Na<sub>2</sub>In<sub>2</sub>IrO<sub>6</sub> [C2/m] / DFT-r2SCAN / field gradient Vzz (Ir): -32.6 ×10²¹ V/m² / field gradient's asymmetry (Ir): 0.44 / quadrupole coupling size (Ir): 642 MHz / highest NQR line (Ir): 331 MHz
YAlO<sub>3</sub> (010)–Al (111) interface / r2SCAN+rVV10 with HSE06 band edges / electron barrier: 2.74 eV
YSi<sub>3</sub>N<sub>5</sub> [P2<sub>1</sub>2<sub>1</sub>2<sub>1</sub>], N-site O (ON), 4a (0.18, 0.7, 0.7), allowed μ<sub>i</sub> giving the lowest defect ΔH<sub>f</sub> / r2SCAN with HSE06 band edges / formation energy with Fermi level in mid gap: 0.69 eV
CaYCuTe2S [Cmcm] / DFT-r2SCAN / hole polaron mass: 0.67 m_e
ZrNb<sub>3</sub>S<sub>6</sub> [P6<sub>3</sub>22] / DFT-r2SCAN / field gradient Vzz (Zr): -7.64 ×10²¹ V/m² / field gradient's asymmetry (Zr): 0.68 / quadrupole coupling size (Zr): 32.5 MHz / highest NQR line (Zr): 9.07 MHz / field gradient Vzz (S): 1.97 ×10²¹ V/m² / field gradient's asymmetry (S): 0.48
α-cristobalite-type SiO<sub>2</sub> (111)–Re (0001) interface / r2SCAN+rVV10 / spacing: 2.75 Å
bismuth chromite [Pnma] / DFT-r2SCAN / Neel temperature: 105 K / mean field temperature: 148 K / Curie Weiss temperature: -153 K / magnon bandwidth: 28 meV / fastest magnon speed: 9.9 km/s / slowest magnon speed: 7.7 km/s; vs experiment: BiCrO3 (C2/c): Curie-Weiss temperature -351 K (fit 250-400 K, Curie-Weiss fit); BiCrO3 (monoclinic, C2/c): Néel temperature 110 K
Ti<sub>4</sub>MnCo<sub>3</sub> [P4/mmm] / r2SCAN + SOC / magnetic anisotropy constant: 0.017 MJ/m³ / magnetic anisotropy energy: 0.0036 meV per magnetic atom / magnetic anisotropy field: 0.18 T / magnetic hardness parameter: 0.62 / bound on the energy product: 11 kJ/m³
delafossite CuScO2 [R-3m], Cu on Sc's site / r2SCAN with HSE06 band edges / transition level above valence band (-1/-2): 2.08 eV / transition level below conduction band (-1/-2): 1.52 eV
Ni<sub>2</sub>VS<sub>3</sub> [P2<sub>1</sub>/m] / r2SCAN + SOC / magnetic anisotropy constant: 0.28 MJ/m³ / magnetic anisotropy energy: 0.057 meV per magnetic atom
C<sub>12</sub>H<sub>8</sub>Cl<sub>2</sub>N<sub>2</sub> [P2<sub>1</sub>/c] / r2SCAN+rVV10 shifted to the HSE06 gap / efficiency of an ideal solar cell 0.5 μm thick by direct absorption: 1.9 %
monoclinic ULi2K2Se4 [#12] / r2SCAN+rVV10 / net moment: 0.00 μB/atom
Hf3Fe8Si [R3m] / r2SCAN + SOC / magnetic anisotropy constant: -0.21 MJ/m³ / magnetic anisotropy energy: -0.027 meV per magnetic atom
CaBi2O5 [Cmcm] / r2SCAN + SOC (remark: The undoped crystal's own electrons and holes change the coefficient by 10 μV/K or more up to 10²¹ per cm³ at 300 K, up to 10²¹ at 600 K and up to 10²¹ at 900 K, and the second set's often at heavier doping and lower temperature too. Those values, of which some even have their sign reversed, hang on the overlap, and on giving electrons and holes the same relaxation time. r2SCAN can close a real gap. HSE06 gives these bands no gap) / undoped Seebeck coefficient (c, 300 K): -5 μV/K
NaCl-type lithium iodide / r2SCANh / highest phonon at Γ with LO-TO splitting: 278 cm⁻¹ / LO phonon at Γ: 278 cm⁻¹
cesium tetrachloromanganate(II) [P2<sub>1</sub>/m] / r2SCAN + SOC / orbital moments (spins along [0.96 0 1], Mn): 0.005 μB / orbital moments (spins along b, Mn): 0.005 μB
La2IrSi2 [C2/m] / DFT-r2SCAN / field gradient Vzz (Ir): 43.8 ×10²¹ V/m² / field gradient's asymmetry (Ir): 0.06 / quadrupole coupling size (Ir): 863 MHz / highest NQR line (Ir): 432 MHz
Ba<sub>2</sub>SrIr [Cmmm] / r2SCAN+rVV10 / states at Fermi level: 0.54 per eV per atom / unenhanced Sommerfeld coefficient: 5.04 mJ/(mol K²) / states at Fermi level with spin-orbit coupling: 0.54 per eV per atom
TiCo<sub>2</sub>Zn [P4/mmm] / DFT-r2SCAN / Curie Weiss temperature: -206 K
Cu<sub>2</sub>MgSiTeSe<sub>3</sub> [Cm] / DFT-r2SCAN / rms displacement along one axis at 0 K (Cu): 0.054 Å / rms displacement along one axis at 0 K (Mg): 0.063 Å / rms displacement along one axis at 0 K (Si): 0.049 Å / rms displacement along one axis at 0 K (Te): 0.040 Å / rms displacement along one axis at 0 K (Se): 0.043 Å
orpiment (As2S3) [P21/c] / r2SCAN+rVV10 and r2SCAN / electron polaron mass: 1.5 m_e
orthorhombic lanthanum scandate, Sc-on-La antisite (ScLa), at the chemical potential limit most favorable to the defect / r2SCAN with HSE06 band edges / formation energy with Fermi level in mid gap: 1.32 eV
Co<sub>3</sub>Cr<sub>3</sub>Te<sub>2</sub>O<sub>16</sub> [Cm] / DFT-HSE06 / theoretical band gap with spin-orbit coupling: 1.31 eV
trigonal tellurium, substitutional As atom (AsTe) / DFT-HSE06 / transition level below conduction band (0/-1): 0.60 eV